Calculated properties

* BaAcPd2P2 (space group P21), (100) facet: r²SCAN surface energy 0.76 J/m2
* SrCu (space group Pnma), (001) facet: r²SCAN surface energy 0.59 J/m2
* KNaThP2 (space group P-3m1), (0001) facet: r2SCAN+rVV10 (remark: may be polar) surface energy 0.16 J/m2
* Ac4Rh3P (space group Pm-3m), (100) facet: r2SCAN+rVV10 surface energy 0.81 J/m2
* RhB (space group P-6m2), (10-10) facet: r2SCAN+rVV10 surface energy 2.32 J/m2
* RhB3S3 (space group Cm), (010) facet: r²SCAN surface energy 1.00 J/m2
* ThCr2Si2-type LuIr2Si2 (space group I4/mmm), (112) surface: r2SCAN+rVV10 surface energy 2.26 J/m2
* LaSbTe (space group I4/mmm), (001) facet: r2SCAN+rVV10 surface energy 0.48 J/m2
* Zr2Ta3Si4 (space group P21/c), (100) surface: r2SCAN+rVV10 surface energy 2.24 J/m2
* YPd2Bi (space group Fm-3m), (110) facet: r²SCAN surface energy 0.90 J/m2
* YBe2 (space group P6/mmm), (10-11) facet: r²SCAN surface energy 1.01 J/m2
* LaNi2P2 (space group I4/mmm), (103) facet, treated as non-magnetic: GGA-PBE surface energy 0.80 J/m2